crystal; symmetry; method; result
C14H14Sn; P-1; hybrid DFT (HSE06); "calculated minimum direct energy gap 3.59 eV; calculated electronic band gap Eg with SOC included 3.47 eV; calculated min. direct gap (incl. SOC) 3.59 eV"
In6Au4K; No. 187; DFT (r2SCAN); "elastic modulus c11 94.4 GPa; elastic modulus c12 55.7 GPa; elastic modulus c13 50.3 GPa; elastic modulus c33 86.0 GPa; elastic modulus c44 24.8 GPa"
RuFeBa2O6; No. 225; r2SCAN+U; "elastic shear modulus 89.3 GPa; Young modulus 226 GPa; Poisson's ratio ν 0.27; mass per unit volume 6.78 g/cm^3; bulk modulus of elasticity 162 GPa; universal anisotropy 0.26"
TlLi2PSe4; No. 121; hybrid DFT (HSE06); calculated Eg 2.04 eV
In4Au3MgBa2; No. 115; DFT (r2SCAN); "number of 5p electrons per indium atom in filled states 2.6; centroid of the occupied In 5p PDOS (EF = 0) -2.26 eV"
YAg2SbS4; P2/m; DFT (r2SCAN); "band gap pressure coefficient -46.3 meV/GPa; calculated derivative of the band gap with respect to ln V 3.07 eV; calculated slope of the minimum direct gap vs. ln(V/V0) -0.03 eV; bulk modulus of elasticity 66.4 GPa"
Pd3Ca2GeSi4; No. 115; DFT (r2SCAN); ρλ figure of merit along the worst transport axis 38.1 ×10⁻¹⁶ Ω m²
RhNi6Cr; No. 187; DFT (r2SCAN); "average Bader volume of Cr 10.1 Å^3; average Bader volume of Ni 11.1 Å^3; average Bader volume of Rh 14.4 Å^3"
Ni3IrB2; C2/m; DFT (r2SCAN); "NN Ni–B separation 1.97 Å; NN Ir–B separation 2.07 Å"
strontium magnesium niobate (Sr3MgNb2O9); No. 164; DFT (r2SCAN); "average Bader volume of Sr 16.4 Å^3; average Bader volume of Mg 4.3 Å^3; average Bader volume of Nb 8.6 Å^3; average Bader volume of O 13.6 Å^3"
TaBaKS4; No. 11; r2SCAN+rVV10; "band gap pressure coefficient -58.7 meV/GPa; calculated derivative of the band gap with respect to ln V 1.16 eV; calculated slope of the minimum direct gap vs. ln(V/V0) 1.01 eV; bulk modulus of elasticity 19.8 GPa"
Ag2BaSe2; No. 164; hybrid DFT (HSE06); "calculated minimum direct energy gap 1.61 eV; calculated electronic band gap Eg with SOC included 1.52 eV"
CdNiGe2O6; C2/c; r2SCAN+U shifted to the HSE06 gap; "long-wavelength limit of the optical refractive index n∞ 1.89; high-frequency relative permittivity 3.58; 589 nm refractive index 1.93; long-wavelength birefringence 0.033; birefringence at 589 nm 0.034; Abbe number Vd 34"
BaSe2S; No. 113; hybrid DFT (HSE06); calculated Eg 1.92 eV
elpasolite-type N2H8NaFeF6; -; r2SCAN+U; "mean Bader charge on sodium atoms 0.91 e; mean Bader charge on iron atoms 2.10 e; mean Bader charge on nitrogen atoms -1.13 e; mean Bader charge on hydrogen atoms 0.50 e; mean Bader charge on fluorine atoms -0.80 e"
Li2NdGdF8; I-4; DFT (r2SCAN); formation energy from the elements -4.00 eV/atom
HfZr3Ir2; Pmc21; DFT (r2SCAN); "imaginary part of the dielectric constant due to interband transitions at 3 eV 15; imaginary part of the dielectric constant due to interband transitions at 5 eV 13"
AlCoTeO6; No. 15; hybrid DFT (HSE06); calculated Eg 2.30 eV
Ga2Zr2Sc; No. 127; DFT (r2SCAN); "reflectance (λ = 450 nm) 40 %; reflectance (λ = 550 nm) 42 %; reflectance (λ = 633 nm) 52 %; reflectance (λ = 650 nm) 54 %"
Sr2Rh4BiSb3; P-4m2; DFT (r2SCAN); "ħω_p 3.60 eV; vF,rms 4.44 ×10⁵ m/s; figure of merit ρ0λ 17.8 ×10⁻¹⁶ Ω m²; smallest intraband plasma frequency 1.83 eV; max. plasma freq. 4.21 eV; product of resistivity and electron mean free path along the most favourable axis 13.0 ×10⁻¹⁶ Ω m²"
Pt4SrB4; No. 87; DFT (r2SCAN); "reflectance (λ = 450 nm) 48 %; reflectance (λ = 550 nm) 54 %; reflectance (λ = 633 nm) 52 %; reflectance (λ = 650 nm) 52 %"
In4Li5; No. 164; DFT (r2SCAN); "NN Li–In separation 2.86 Å; NN Li–Li separation 2.88 Å"
ordered Ba0.25Sr0.75In; No. 123; DFT (r2SCAN); volume 34.8 Å3/atom
NiY6Te2; No. 189; r2SCAN+rVV10; "ħω_p 1.74 eV; vF,rms 2.21 ×10⁵ m/s; figure of merit ρ0λ 38.7 ×10⁻¹⁶ Ω m²; smallest intraband plasma frequency 0.90 eV; max. plasma freq. 2.73 eV; product of resistivity and electron mean free path along the most favourable axis 16.7 ×10⁻¹⁶ Ω m²"
PbSr2Te3; No. 71; r2SCAN + spin-orbit coupling; "magnitude of the valence-band spin splitting 0.00 meV; spin-splitting coefficient αVB 0.00 eV Å; conduction band spin-splitting energy 0.00 meV; spin-splitting parameter α of the conduction band 0.00 eV Å"
Ga2Ba6NF; No. 225; r2SCAN+rVV10; "400–700 nm absorption cross section per volume of a sphere in water in the small-particle limit 25 μm²/μm³; 700–1350 nm absorption cross section per volume of a sphere in water in the small-particle limit 10 μm²/μm³"
C13H17NO4S; No. 4; r2SCAN+rVV10; "number of 2p electrons per nitrogen atom in filled states 3.9; band center ε_2p − E_VBM of occupied N states -5.24 eV; number of 3p electrons per sulfur atom in filled states 1.3; band center ε_3p − E_VBM of occupied S states -7.39 eV"
In4IrMg; No. 140; DFT (r2SCAN); "400–700 nm absorption cross section per volume of a sphere in water in the small-particle limit 12 μm²/μm³; 700–1350 nm absorption cross section per volume of a sphere in water in the small-particle limit 6.1 μm²/μm³"
Cu2TiMg; No. 225; DFT (r2SCAN); "L* 74; a* coordinate in CIELAB color space 2; CIE 1976 b* coordinate 9; C* value in CIELAB color space 10"
Pt9Zr2Sc; No. 123; DFT (r2SCAN); "density of states at the Fermi level with spin-orbit coupling 0.30 per eV per atom; cohesion energy calculated with SO coupling 6.22 eV/atom"
OsKTeO6; No. 149; r2SCAN shifted to the HSE06 gap; "calculated excess of the optical onset over the energy gap 0.08 eV; threshold energy for direct absorption of 10 per micrometer 2.41 eV; direct-transition absorption coefficient α(589 nm) 0.00 per μm; ideal PCE at 0.5 μm absorber thickness (direct transitions only) 18.1 %"
Li2PbSnSeS3; Cm; DFT (r2SCAN); "distance to the convex hull 34 meV/atom; cohesive energy of the solid 3.50 eV/atom; mass per unit volume 4.56 g/cm^3; DFT+SOC formation energy -0.892 eV/atom"